Calculated properties

Formula; Case; Functional; Remark; O 1s binding energy shift in the initial-state approximation, relative to the O mean in the pristine film [eV]; Defect-induced initial-state shift in the O 1s binding energy of the same atom [eV]
amorphous InGaZnO4 (a-InGaZnO4); "O atom (bonded to 3 In and 1 Ga; 3.65 Å from the defect) at an O vacancy (charge 0; the missing O was bonded to 1 In and 3 Zn; nearest metals In at 1.6 Å, Zn at 1.8 Å, Zn at 2.2 Å, Zn at 2.6 Å and In at 3.2 Å)"; r2SCAN meta-GGA; "not checked against measurements; a learned potential made the glass; with the core hole its sign may differ"; -0.20; -0.07
amorphous In-Zn mixed oxide with a molar In-to-Zn ratio of 5:1; "O atom (bonded to 4 In; to 3 In without the defect; 2.33 Å from the defect) at an O vacancy holding one H (charge -1; as H on metal; the missing O was bonded to 3 In; nearest metals In at 1.9 Å, In at 2.0 Å, In at 2.4 Å, In at 2.7 Å and Zn at 4.0 Å)"; r2SCAN meta-GGA; "not checked against measurements; a learned potential made the glass; the structure isn't a minimum in HSE06; it may ionize in a larger cell; metals trap two of the electrons, and in HSE06 such forms are almost never as stable as charge +1; without the cell's charged background, about 0.2 eV higher per unit of positive charge; with the core hole its sign may differ"; -0.18; 0.09